Task: estimate the RPBE on rescaled r2SCAN geometries result for (110) cleavage of tetragonal iridium oxide (IrO2) (space group P4_2/mnm) (tetragonal rutile structure, split between adjacent oxygen planes spaced 0.74 Å apart) (remark: not checked against measurements; may be of another magnetic state).
Answer: relaxed cleavage energy (sum over both faces, 1×1 cell) 2.43 J/m^2, unrelaxed work of separation (both surfaces combined) 2.62 J/m^2 and maximum traction under rigid separation (estimated at the r2SCAN peak-traction opening) 26.3 GPa

Task: estimate the PBEsol on HSE06 geometries result for Os on Al's site in α-Al2O3 (space group R-3c) (charge -2, spin 1/2, about C1 symmetry, nucleus: O with 4 Al at 1.79 to 2.08 Å, 4.34 Å from the atom with the most spin) (remark: this charge is never the stable one).
Answer: isotropic part of the ¹⁷O hyperfine tensor -17.0 MHz, anisotropic part b of the ¹⁷O hyperfine interaction (A∥ = a_iso + 2b) -0.55 MHz, ¹⁷O quadrupole coupling constant -2.10 MHz and net unpaired spin inside the atomic Voronoi polyhedron 0.006 electrons

Q: What does r2SCAN with half a core hole give for a random O atom in amorphous InGaZnO_x (In/Ga/Zn molar ratio 5/1/3) (no defects) (remark: such values missed their lab check; a learned potential made the glass)?
A: The center of gravity of the O K-edge absorption between 528 and 548 eV, averaged over the 5 sites with 2 In and 1 Zn nearest neighbors (1 eV broadening, calibrated against the experimental ZnO peak) is 538.46 eV, the center of gravity of the O K-edge absorption between 528 and 548 eV, averaged over the 10 sites with 2 In and 2 Zn nearest neighbors (1 eV broadening, calibrated against the experimental ZnO peak) is 538.65 eV, the center of gravity of the O K-edge absorption between 528 and 548 eV, averaged over the 8 sites with 3 In and 1 Zn nearest neighbors (1 eV broadening, calibrated against the experimental ZnO peak) is 538.47 eV, the centre of gravity of the oxygen K-edge absorption spectrum over 528–548 eV, with 1 eV broadening and calibration to the measured peak of ZnO, averaged across the 3 sites with 1 In, 1 Ga and 2 Zn as bonded neighbours is 538.69 eV and the center of gravity of the O K-edge absorption between 528 and 548 eV, averaged over the 3 sites with 1 In and 3 Zn nearest neighbors (1 eV broadening, calibrated against the experimental ZnO peak) is 538.70 eV.

Q: What does r²SCAN give for a free-standing 1.9 nm thick (0001) film of VSi2 (space group P6222) (9 atomic layers, 300 K, current along [10-10]) (remark: not checked against measurements; magnetic here, unlike the bulk, perhaps spuriously)?
A: The ballistic Landauer conductance per width is 6.32 G₀/nm, the conductance per unit cross-section in the ballistic limit is 0.258 ×10¹⁵ S/m², the ballistic conductance per unit area relative to bulk is 0.642, the conductivity normalised by its bulk value at the same constant τ is 0.705 and the majority-spin ballistic conductance fraction G_maj/(G_maj + G_min) is 46 %.

Task: estimate the LAK on r2SCAN geometries result for a Ga atom (bonded to 4 O at 1.84 to 1.87 Å) (the lower in coupling of 2 such) in amorphous InGaZnO_x (In/Ga/Zn molar ratio 1/2/1) (melt-quench model no. 7, without defects) (remark: such values missed their lab check; a learned potential made the glass; the sign means little, as η is near 1).
Answer: ⁷¹Ga QCC (C_Q) 9.8 MHz

Q: What does r2SCAN+rVV10 give for a bilayer of α-In2Se3-type Ga2Te3 (fourfold side down) in AbBcA CaAbC stacking (sites lettered from the bottom, anions in capitals) (remark: rough, as the gap is nearly or fully closed; a layer's own planes slip at some shifts, so it may keep its form only by symmetry)?
A: The interlayer distance between facing atomic planes is 3.487 Å, the interlayer shear phonon frequency with the layers treated as rigid is 10.4 cm⁻¹ and the wavenumber of the rigid-layer breathing mode is 19.0 cm⁻¹.

Task: estimate the HSE06 on r2SCAN+rVV10 geometries result for polar orthorhombic (Pca21) HfO2 with La on 3.12% of the cation sites, Y on 3.12% of the cation sites and compensating vacancies on 1.56% of the O sites (stress-free, one quasi-random Hf30LaYO63 cell, lowest unconstrained path found for polarization reversal in 32 formula units).
Answer: calculated band gap (at the transition state) 5.19 eV

Task: estimate the HSE06 result for substitutional Re on the Cd site (ReCd) in cadmium telluride (CdTe) (μ_tot(q = +1) = 0 μB, μ_tot(q = 0) = 1 μB, q = 0 in a metastable atomic configuration) (remark: a lower electronic state was found; such barriers missed their lab check, and real ones can be far lower).
Answer: electron capture barrier E_b (classical, CCD, initial charge state q = +1) 0.00 eV, electron capture barrier from Marcus theory (initial charge state +1) 0.00 eV, E_b,p (classical, CC diagram, q = 0 before capture) 1.35 eV and Marcus hole-capture barrier, q = 0 1.25 eV

Q: What does HSE06 on r2SCAN geometries give for an O atom (bonded to 3 In; 2.86 Å from the defect) at interstitial H (charge -1; as H on metal; nearest metals Ga at 1.8 Å, In at 1.9 Å, Zn at 3.0 Å, In at 3.4 Å and In at 3.4 Å) in amorphous InGaZnO_x (In/Ga/Zn molar ratio 3/1/1) (remark: such values missed their lab check; a learned potential made the glass; usually not the lowest form at this charge)?
A: The oxygen-17 quadrupolar coupling C_Q is 5.22 MHz.

Task: estimate the PBEsol ΔSCF on r2SCAN+rVV10 geometries result for a Si atom (bonded to 2 H and 2 I, and to N of the surface) of intact adsorbed SiH2I2 on bare AlN(10-10) (coverage 1.08 per nm²) (remark: not checked against measurements; at best metastable, as a reacted form is lower).
Answer: Si 2p3/2 BE shift relative to gas-phase SiH2I2 (Si bonded to 2 H and 2 I) -1.23 eV

Task: estimate the result of a mean-field microkinetic model on optB88-vdW//rev-vdW-DF2 (worse than guessing on published processes) for thermal ALD of Pt on Pt(111) from Pt(CH3)2(CO)2, then N2O (doses: 10 Pa for 2 s then 100 Pa for 10 s, with 5 s purges) (remark: this model missed its lab check; the model has no sink for the precursor's carbon, so any that stays limits growth; saturation is unsure, as dense layers rebuild the surface; no growth of Pt, with solid C favoured; that may be false, as this functional puts deposition too far uphill).
Answer: net Pt growth per cycle at 100 °C 0.028 atoms/nm²

Q: What does r2SCAN+rVV10 give for the reaction O-SiI3* + H2O → O-SiI2(OH)* + HI (co-reactant's ligand exchange; following O-H* + SiI4 → O-SiI3* + HI; the grafted Si is bonded to one O of the surface) on (101) face of α-cristobalite (SiO2) bearing 4.9 single silanols (≡Si–OH) per square nanometre (slab area 1.63 nm² per cell) (remark: so low a frequency is only rough)?
A: The lower bound on the imaginary barrier frequency ω‡ is 67 cm⁻¹.

Q: What does ωB97X-D3(BJ) give for the pre-reactive complex in the gas-phase insertion reaction of MoI4 with SiH2 to give Mo(SiH2I)I3 (triplet spin state)?
A: The scissile Mo–I bond distance is 2.62 Å, the Mo-I MBO (bond broken on reaction) is 0.90, the r_Mo–Si (bond formed during the reaction) is 3.08 Å, the Mayer bond index of the Mo-Si bond that the reaction creates is 0.28, the r_Si–I (bond formed during the reaction) is 2.63 Å and the Mayer bond index of the Si-I bond that the reaction creates is 0.70.

Q: What does RPBE on r2SCAN+rVV10 geometries give for a shorted capacitor of polar (Pca21) HfO2 (001) between Mo(110) electrodes (8 cation planes thick, bcc Mo strained to fit the film, abrupt single-domain model, polarization counted from cubic fluorite, with 1/2 O removed and 1/2 N added for each outermost cation at its top interface, polarized toward the top interface) (remark: not checked against measurements)?
A: The out-of-plane electric field E_z inside the film (negative if antiparallel to P) is -1.5 MV/cm.

Task: estimate the r2SCAN-D4//ωB97X-D3(BJ) result for the prereactive complex in the gas-phase abstraction reaction of BBr3 with GeH3 forming BBr2 and GeH3Br (doublet state) (remark: not checked against measurements).
Answer: enthalpy relative to the separated reactants at 298 K -42.1 kJ/mol

Q: What does harmonic transition-state theory on optB88-vdW//rev-vdW-DF2 give for the elementary step CHCH2NH2* → CCH2NH2* + H* at the Co/Si-terminated (110) surface of CoSi2 (remark: the same calculation in rev-vdW-DF2 missed its lab check on barriers; a much lower path may exist)?
A: The log10 of the rate constant of the forward reaction in s⁻¹ at 200 °C is -0.8, the log10 of the rate constant of the forward reaction in s⁻¹ at 300 °C is 1.7, the log10 of the rate constant of the forward reaction in s⁻¹ at 400 °C is 3.6 and the log₁₀(k_−1/s⁻¹), reverse step, per site with θ = 1 for each reacting adsorbate, T = 300 °C is 7.5.